DFT results

crystal; case; theory; remark; ZPE correction to the coadsorption energy of both molecules before reaction [eV]
non-crystalline Si₃N₄ with areal densities of 4.3 fluorine atoms/nm² and 4.3 NH groups/nm²; etch step (*N)2(*NH)SiF + HF(g) + NH3(g) → (*N)2SiF2···*NH2 + NH3(g) (HF adding across the Si-N back bond (to *NH), with NH3 as the proton's relay), the Si of the starting SiFN₃ unit, with bonds of 1.59 Å to F and 1.69, 1.80, 1.84 Å to N, 1.16 nm² cell; r²SCAN+rVV10; "one patch of a glass that a learned potential made; one site of one small amorphous model; the surface is metastable, as it has a lower form"; 0.17
amorphous SiO₂ surface bearing 1.4 free OH groups per square nanometer; "etch step (*O)2SiF2 + HF(g) + NH3(g) → (*O)SiF3 + *OH + NH3(g) (HF breaking the Si-O back bond, with NH3 as the proton's relay; once the site has reacted with 1 HF), fourfold-coordinated Si, initially 1.58/1.58 Å from its F neighbors and 1.59/1.61 Å from its O neighbors, 1.59 Å bond dissociates, 1.45 nm² simulation cell"; r²SCAN+rVV10; "one patch of a glass that a learned potential made; one site of one small amorphous model; the surface is metastable, as it has a lower form"; 0.16